Calculated properties

α-cristobalite SiO2(101) surface with a single-silanol density of 4.9 nm⁻², reaction O-Si(SiCl3)Cl2* + H2O → O-Si(SiCl3)Cl(OH)* + HCl (co-reactant's ligand exchange; following O-H* + Si2Cl6 → O-Si(SiCl3)Cl2* + HCl; the grafted Si is bonded to one O of the surface; SiCl3 = trichlorosilyl), 1.63 nm² surface cell by HSE06-D3(BJ)//r2SCAN+rVV10 (remark: not checked against measurements) -> energy of adsorption before reaction, with negative values for bound states -0.59 eV, overall reaction energy, from separated reactants to separated products -0.22 eV, energy change from separated reactants to products still adsorbed on the surface -0.63 eV, desorption energy of the gaseous product 0.42 eV
clean Si(001)-2×1 with rebonded SB steps, reaction AsH2C(CH3)3(g) → AsHC(CH3)3* + H* (dissociative adsorption) at two neighbouring rebonded atoms at a step's foot (bare Si and bare Si), 4.73 nm² cell by HSE06-D3(BJ)//r2SCAN+rVV10 (remark: not checked against measurements; other bonds change too; the steps were kept buckled, though a level form with spins is lower in some methods) -> energy of adsorption before reaction, with negative values for bound states -1.93 eV